DFT results

At the r2SCAN+rVV10 level, La4IrPtI2 (P2/m) shows a C_abs/V of a small sphere in water (400–700 nm) of 17 μm²/μm³ and a C_abs/V of a small sphere in water (700–1350 nm) of 8.6 μm²/μm³.
At the r2SCAN level, orthorhombic HfCu₅Zn₇ (Imm2) shows a C_abs/V of a small sphere in water (400–700 nm) of 21 μm²/μm³ and a C_abs/V of a small sphere in water (700–1350 nm) of 3.1 μm²/μm³.
At the r2SCAN level, monoclinic Ca₃Ni₄Al₂ (C2/m) shows a C_abs/V of a small sphere in water (400–700 nm) of 23 μm²/μm³ and a C_abs/V of a small sphere in water (700–1350 nm) of 6.0 μm²/μm³.
At the r2SCAN level, tetragonal Ni₅AlSb (P4/mmm) shows a C_abs/V of a small sphere in water (400–700 nm) of 19 μm²/μm³ and a C_abs/V of a small sphere in water (700–1350 nm) of 2.8 μm²/μm³.
According to r2SCAN, cubic PrTl₃ (Pm3̄m) has a C_abs/V of a small sphere in water (400–700 nm) of 16 μm²/μm³ and a C_abs/V of a small sphere in water (700–1350 nm) of 3.4 μm²/μm³.
According to r2SCAN, FeB-type TiSi (Pnma) has a C_abs/V of a small sphere in water (400–700 nm) of 15 μm²/μm³ and a C_abs/V of a small sphere in water (700–1350 nm) of 5.2 μm²/μm³.
According to r2SCAN+rVV10, Sc3Te4 (R3m) has a C_abs/V of a small sphere in water (400–700 nm) of 11 μm²/μm³ and a C_abs/V of a small sphere in water (700–1350 nm) of 4.7 μm²/μm³.
According to r2SCAN, cubic Dy₄NiGa₁₂ (Im3̄m) has a C_abs/V of a small sphere in water (400–700 nm) of 10 μm²/μm³ and a C_abs/V of a small sphere in water (700–1350 nm) of 3.5 μm²/μm³.